DFT results

* W2Nb2S7Te (space group No. 156), antimony at the niobium position (Sb_Nb) (3-fold site), Sb doping level: 16.7%: GFN1-xTB (tight binding) (remark: doubtful: it relaxed to a cell whose proportions differ from the given one's by over 8%) density of states within about 0.4 eV of the Fermi level 0.487 states/eV per atom
* Pb4CaTeSe4 (space group No. 87): r²SCAN (remark: doubtful) hole mass (harmonic mean over directions) 0.263 m_e
* Bi2Ba4S (space group No. 12): r²SCAN formation energy -1.44 eV/atom
* MnCa2SbO6 (space group No. 12), arsenic at the antimony position (As_Sb), 1 out of 4: TASK (remark: not the ground state) net spin moment of the cell 16 μB, largest spin moment on one atom 3.845 μB
* InBi2SbTe6 (space group No. 44), (010) surface, slab thickness = 6.3 Å: BEEF-vdW density of states within about 0.2 eV of the Fermi level 0.348 states/eV per atom
* Sc3Ru2IrAl3 (space group P-62m), neutral Sc vacancy, 27-atom cell: LDA density of states within about 0.4 eV of the Fermi level 0.594 states/eV per atom
* CuZr8 (space group No. 139), (100) surface, slab thickness = 14.2 Å: EAM (force field) surface energy 1.46 J/m2
* Al2In2BAs5 (space group No. 160), (11-20) surface, slab thickness = 6.0 Å: HSE06 electron affinity 4.34 eV